formula & symmetry & functional & result & measured \\
\hline
TaSbO4 & Pnna & r2SCAN & ρ_calc 7.41 g cm⁻³; E_hull (compound itself excluded from the hull) -36 meV per atom; cohesive energy of the solid 6.03 eV/atom & TaSbO4 (stibiotantalite, Pna21): density 7.53 g/cm³ (calculated from X-ray cell) \\
ZnCd4Te5 & I-4 & r2SCAN+rVV10 & ρ_calc 5.77 g cm⁻³; E_hull (compound itself excluded from the hull) 3 meV per atom; cohesive energy of the solid 2.47 eV/atom & - \\
RhY2 & I4/mcm & r2SCAN & ρ_calc 6.30 g cm⁻³; E_hull (compound itself excluded from the hull) 60 meV per atom; cohesive energy of the solid 5.17 eV/atom; total DOS at the Fermi energy 1.01 per eV per atom & - \\
LiGeSbTe3 & Cm & r2SCAN+rVV10 & ρ_calc 5.78 g cm⁻³; E_hull (compound itself excluded from the hull) 30 meV per atom; cohesive energy of the solid 2.99 eV/atom & - \\